crystal, case, method, remark, migration barrier over 10 Å from the lowest-energy site [eV]
gallium interstitial in amorphous Ga2O3, "in charge state +3, mean value across supercells", HSE06 on r2SCAN geometries, not checked against measurements; a learned potential made the glass; a lower path may be missing, 3.23
ruthenium interstitial in amorphous SrTiO3, "in charge state 0, mean value across supercells", DD-PBE0 on r2SCAN geometries, not checked against measurements; a learned potential made the glass; a lower path may be missing, 2.87
"interstitial Ba in p-OSG (SiCOH), CH3/Si = 2/3", "in charge state +2, mean value across supercells", r2SCAN+rVV10 on r2SCAN geometries, not checked against measurements; the glass is a bond-switching model, 1.53
Nb_i in a-SiN:H ([H] = 20 at.%), "in charge state 0, mean value across supercells", HSE06 on r2SCAN geometries, not checked against measurements; the glass is a bond-switching model; a lower path may be missing; charge or spin leaves the guest in some cells, 3.88
strontium interstitial in amorphous AlN, "in charge state +2, mean value across supercells", PBEsol on r2SCAN geometries, not checked against measurements; a learned potential made the glass; a lower path may be missing, 4.30
iridium interstitial in amorphous SrTiO3, "in charge state 0, mean value across supercells", DD-PBE0 on r2SCAN geometries, not checked against measurements; a learned potential made the glass, 1.94
additional Ca atom in phosphosilicate glass (PSG) containing one P atom for every eight Si atoms, "in charge state 0, mean value across supercells", PBEsol on r2SCAN geometries, not checked against measurements; the glass is a bond-switching model; a saddle is unconfirmed; a lower path may be missing, 2.46
molybdenum interstitial in amorphous SrTiO3, "in charge state +4, mean value across supercells", HSE06 on r2SCAN geometries, not checked against measurements; a learned potential made the glass; a saddle is unconfirmed; a lower path may be missing, 5.48
an extra Sn atom in amorphous SiO2 with one OH group to six Si, "charge 0, mean over cells", r2SCAN+rVV10 on r2SCAN geometries, not checked against measurements; the glass is a bond-switching model; a lower path may be missing, 2.58
sp²-bonded amorphous BN with a single Rh interstitial, "in charge state 0, mean value across supercells", r2SCAN, "not checked against measurements; the glass is a bond-switching model; the guest binds to a flaw of the glass in some cells; may be too low, as a lower state was found", 1.78
aluminum interstitial in amorphous GeSe2, "in charge state +1, mean value across supercells", HSE06 on r2SCAN geometries, not checked against measurements; a learned potential made the glass; the guest binds to a flaw of the glass in some cells; a lower path may be missing, 2.60
zinc interstitial in amorphous SnO2, "in charge state +2, mean value across supercells", HSE06 on r2SCAN geometries, "not checked against measurements; a learned potential made the glass; may be too low, as a lower state was found", 2.45